DFT results

cubic Th2C3 (I-43d, No. 220) / PBEsol / net spin moment: 0.00 μ_B/atom
tetragonal Co2Zn (I4/mmm, No. 139) / r²SCAN / net spin moment: 1.19 μ_B/atom
triclinic Ir2Te5 (P-1, No. 2) / r²SCAN / net spin moment: 0.00 μ_B/atom
tetragonal Cr2RuO6 (P42/mnm, No. 136) / r²SCAN+U / net spin moment: 0.22 μ_B/atom
monoclinic Ca2Ru2O7 (P21, No. 4) / r²SCAN / net spin moment: 0.00 μ_B/atom
Ruddlesden–Popper Sr3V2O7 (I4/mmm) / r²SCAN+U (remark: the magnetic order is undecided) / net spin moment: 0.00 μ_B/atom
CoTe2 (P-3m1) / r²SCAN+rVV10 / net spin moment: 0.00 μ_B/atom
monoclinic Sr3PbHf4Ge4O20 (P2, No. 3) / r²SCAN / net spin moment: 0.00 μ_B/atom
TbB3O6 (Pca21) / r²SCAN (remark: 4f moments left out) / net spin moment: 0.00 μ_B/atom
trigonal AlSi3C3N (P3m1, No. 156) / PBE0 / net spin moment: 0.00 μ_B/atom
SrCaMn2Bi2H2 (P4mm) / HSE06 / net spin moment: 0.00 μ_B/atom
rhombohedral BiAlSe2 (R-3m, No. 166) / r²SCAN / net spin moment: 0.00 μ_B/atom
Be2AlVO6 (Cm) / r²SCAN / net spin moment: 0.00 μ_B/atom
Nd4Ti3O12 (R-3) / r²SCAN (remark: 4f moments left out) / net spin moment: 0.00 μ_B/atom
orthorhombic LiCuO2 (Pmmm, No. 47) / r²SCAN+U / net spin moment: 0.00 μ_B/atom
triclinic Cs3RbPb2Si2 (P1, No. 1) / HSE06 / net spin moment: 0.00 μ_B/atom
triclinic PbYBiZrO6 (P-1, No. 2) / r²SCAN+rVV10 / net spin moment: 0.00 μ_B/atom
orthorhombic PbPdO2 (Imma, No. 74) / r²SCAN+rVV10 / net spin moment: 0.00 μ_B/atom
hexagonal SrAg4Au (P-6m2, No. 187) / r²SCAN / net spin moment: 0.00 μ_B/atom
cubic Ti4C3O (Pm-3m, No. 221) / r²SCAN / net spin moment: 0.00 μ_B/atom
CsAlO2 (I4/mmm) / r²SCAN0 / net spin moment: 0.00 μ_B/atom
rhombohedral Ca2Ti3O8 (R-3m, No. 166) / r²SCAN+rVV10 / net spin moment: 0.00 μ_B/atom
orthorhombic MgSiN2 / r²SCAN+rVV10 / net spin moment: 0.00 μ_B/atom
tetragonal LaTeCl (P4/nmm, No. 129) / HSE06 / net spin moment: 0.00 μ_B/atom
Cu2HfTa2WO11 (C2/c) / r²SCAN+U / net spin moment: 0.00 μ_B/atom
rhombohedral CsIO3 (R3m, No. 160) / r²SCAN / net spin moment: 0.00 μ_B/atom
monoclinic Pb2Bi2O7 (Cc, No. 9) / r²SCAN / net spin moment: 0.00 μ_B/atom
orthorhombic RhBO3 (Cmcm, No. 63) / r²SCAN / net spin moment: 0.00 μ_B/atom
orthorhombic Cd3MnO4 (Pmn21, No. 31) / r²SCAN+U (remark: the magnetic order is undecided) / net spin moment: 0.00 μ_B/atom
SmMnB4 (Cmmm) / r²SCAN (remark: 4f moments left out) / net spin moment: 0.00 μ_B/atom
monoclinic ZrO(O2) (P21/m, No. 11) / r²SCAN / net spin moment: 0.00 μ_B/atom
orthorhombic Cs9In5As8 (Ccce, No. 68) / r²SCAN+rVV10 / net spin moment: 0.00 μ_B/atom